r²SCAN+rVV10 predicts that a top Si atom (originally bonded to 4 O) carrying 4 CF3COO (the surface has 4 H on its O atoms) on amorphous SiO2 with 1.4 free OH per nm² (1.45 nm² cell) (remark: a state is an ion pair, not a neutral adsorbed molecule; a state may be metastable; another Si also takes a fifth neighbour, which the equation doesn't show; crowded by its periodic images; one patch of a glass that a learned potential made; the site is in a strained three-membered ring; the surface is metastable, as it has a lower form) has a no. of Si-surface bonds left of 0.